First-principles data

parallel-plate capacitor of wurtzite-type Al₀.₆₇Sc₀.₃₃N(0001) with both Al(111) plates grounded, 8 cation planes thick, ordered alloy with zigzag chains of the rarer cation, fcc Al strained to fit the film, abrupt single-domain model, polarized from bottom to top, with one N moved from the film's outermost layer into the electrode at the bottom interface, one per 55 Å², neutral cell / PBEsol with a finer k-mesh on r²SCAN+rVV10 geometries (remark: not checked against measurements; an electrode reconstructed) / net energy of relocating that N atom into the electrode: 1.63 eV